Calculated properties

H-covered Si(001)-2×1, band of the symmetric B-H stretch of BH2 bonded to two Ge (one mode per cell) at the reacting site after the step BH3(g) + H* → BH2* + H2(g) (at a surface Ge atom next to Ge), 2.4 nm² cell by r2SCAN+rVV10 (remark: the product may have lower forms) -> harmonic wavenumber 2500 cm-1, anharmonic wavenumber (Morse estimate) 2397 cm-1, harmonic wavenumber with D in place of H 1806 cm-1
α-quartz SiO2 in P3221, C on Si's site next to interstitial O, charge 0, C1 symmetry, local vibrational mode: the highest of 5, in a phonon gap by RPBE at r2SCAN's lattice (remark: its lab check passed, but had no case like this) -> harmonic wavenumber 988 cm-1
NH₂/NH-terminated β-Si₃N₄(0001) (6.0 NH₂ nm⁻², 6.0 NH nm⁻²), band of the bend of NH bonded to two Si (the lower in wavenumber of 2 such; one mode per cell) at the reacting site after the step N-H* + SiH2I2 → N-SiH2I* + HI, cell area 1.5 nm² by r2SCAN+rVV10 (remark: such values missed their lab check in r2SCAN+rVV10; the product may have lower forms) -> harmonic wavenumber 910 cm-1